DFT results

Compound; Space group; System; Method; Remark; Result
NaRuO2F2; No. 121; -; DFT-r2SCAN; -; "largest atomic moment 1.15 μB; magnetisation 0.00 T; lead of parallel spins over the best other order -199.7 meV per magnetic atom"
ScAlSe3; No. 36; -; r²SCAN+rVV10; -; energy of formation -1.48 eV per atom
DyNiPtO4; P-1; -; r²SCAN+U; -; "density 9.87 g/cm³; energy above competing phases 189 meV/atom; states at Fermi level 0.07 per eV per atom"
Tl2Ti2O7; No. 227; -; HSE06 with spin-orbit coupling; -; calculated band gap 0.64 eV
AgCu2Se2; No. 11; -; r²SCAN+rVV10; -; "density 7.04 g/cm³; cohesive energy 3.49 eV/atom; states at Fermi level 0.483 per eV per atom"
IrMo3Te5; No. 2; -; r²SCAN+rVV10; -; volume 27.5 Å³ per atom
SrLa3SbSe4; No. 15; -; DFT-r2SCAN; -; volume 30.5 Å³ per atom
Sr2Zn2(SO4)3S; No. 2; no spin; DFT-r2SCAN; -; "density 3.64 g/cm³; cohesive energy 4.59 eV/atom"
AlSnN; No. 164; -; r²SCAN+rVV10; -; volume 19.0 Å³ per atom
ordered CdTe0.25Se0.75; No. 8; -; r²SCAN+rVV10; -; bulk modulus 51 GPa
LaAg5In2; Pnma; -; DFT-r2SCAN; -; calculated band gap 0.00 eV
Hf2GeN4; P21/m; -; DFT-r2SCAN; -; "density 9.25 g/cm³; energy above competing phases -7 meV/atom; cohesive energy 6.42 eV/atom"
AlPS4; P-42c; -; a fit to the RPA's screening (on r²SCAN's bands); -; inverse range of the screening 1.22 Å⁻¹
Ca9La2O9; I4/mmm; -; DFT-r2SCAN; -; "shear modulus 58 GPa; Young's modulus 141 GPa"
CoPd5SiB; Pmc21; -; DFT-r2SCAN; the magnetic order is undecided; net moment 0.00 μB per atom
Fe3MoO6; No. 2; -; r²SCAN+U; -; "density 5.61 g/cm³; energy above competing phases 27 meV/atom"